compound	case	theory	remark	lowest segregation energy, referenced to a substitutional site in bulk NiSi2 (negative values favour segregation) [eV]
Mn replacing Ni at the coincidence interface joining the Si-terminated (111) face of NiSi2 to the Ti-terminated (111) face of TiN	one solute per 0.88 nm² of interface, lattice-matched at 7:12 surface cells with a 10.9° twist, mismatch strain of -2.8% and -2.8% taken up by TiN	PBEsol	not checked against measurements; an idealized interface, with no sites tried inside the TiN	0.46